Simulation summary

r²SCAN+U predicts that CuMn6(P3O10)(P2O7)2 in P21/m, #11 has a shear modulus μ of 25 GPa and a Young's modulus E of 70 GPa.
DFT-r2SCAN predicts that MnZr3(P2O7)4 in P1, #1 has a shear modulus μ of 44 GPa and a Young's modulus E of 97 GPa.
DFT-r2SCAN predicts that AgPtAsS2 in Cmc21, #36 has a shear modulus μ of 25 GPa and a Young's modulus E of 68 GPa.
DFT-r2SCAN gives LiHf3As4 in Pm-3m a shear modulus μ of 70 GPa and a Young's modulus E of 174 GPa.
r²SCAN+U gives Fe3TiO6 in P1, #1 a shear modulus μ of 75 GPa and a Young's modulus E of 200 GPa.
DFT-r2SCAN predicts that ScMg2Pt in Fm-3m, #225 has a shear modulus μ of 37 GPa and a Young's modulus E of 97 GPa.
DFT-r2SCAN gives NaMg30AlO32 in P4/mmm, #123 a shear modulus μ of 134 GPa and a Young's modulus E of 316 GPa.
DFT-r2SCAN predicts that Ag2HfF6 in P-62m, #189 has a shear modulus μ of 19 GPa and a Young's modulus E of 54 GPa.